First-principles data

r²SCAN+U gives strontium manganese vanadium oxide (Sr3MnV2O8) in P21, no. 4 a bulk modulus K of 136 GPa.

r2SCAN meta-GGA gives MgSe2 in Pnnm a bulk modulus K of 53 GPa.

r2SCAN meta-GGA predicts that Sc2TiB4O in R-3m, no. 166 has a bulk modulus K of 215 GPa.

r²SCAN+rVV10 predicts that ordered ZnGa0.5Al0.5 in R3m, no. 160 has a bulk modulus K of 85 GPa.

r2SCAN meta-GGA predicts that HfTiMoC3 in P-3m1 has a bulk modulus K of 289 GPa.

r²SCAN+U predicts that bismuth pyrotitanate in Ima2, no. 46 has a bulk modulus K of 121 GPa.

r2SCAN meta-GGA gives B7O3N5 in R3m, no. 160 a bulk modulus K of 333 GPa.

r²SCAN+rVV10 predicts that lanthanum thorium oxide (La2ThO) in P4/nmm, no. 129 has a bulk modulus K of 55 GPa.

r²SCAN+rVV10 predicts that thallium bismuth ditelluride in P63/mmc, no. 194 has a bulk modulus K of 35 GPa.

r2SCAN meta-GGA predicts that the Sr-La-Pt compound Sr7LaPt2 in Cmmm, no. 65 has a bulk modulus K of 18 GPa.

r2SCAN meta-GGA predicts that barium metasilicate in R-3m, no. 166 has a bulk modulus K of 149 GPa.

r²SCAN+U gives tungsten oxide (W4O7) in Fd-3m, no. 227 a bulk modulus K of 264 GPa.

r2SCAN meta-GGA gives potassium ruthenium fluoride (K4RuF6) in R-3c, no. 167 a bulk modulus K of 38 GPa.

r2SCAN meta-GGA gives strontium hafnium oxide (Sr2HfO4) in Pbca, no. 61 a bulk modulus K of 130 GPa.

r2SCAN meta-GGA predicts that MnGeO4 in Cmmm has a bulk modulus K of 254 GPa.

r2SCAN meta-GGA predicts that KNaLaAg(BO3)2 in P21/c has a bulk modulus K of 63 GPa.